Task: estimate the r²SCAN result for ScAuGa₅ (P4/mmm).
Answer: mean net atomic charge of Sc from Bader analysis 1.44 e, mean net atomic charge of Au from Bader analysis -1.15 e and mean net atomic charge of Ga from Bader analysis -0.06 e

Task: estimate the r²SCAN result for AcZn₂AlSi (Imm2).
Answer: mean net atomic charge of Ac from Bader analysis 1.59 e, mean net atomic charge of Zn from Bader analysis -0.51 e, mean net atomic charge of Al from Bader analysis 0.95 e and mean net atomic charge of Si from Bader analysis -1.52 e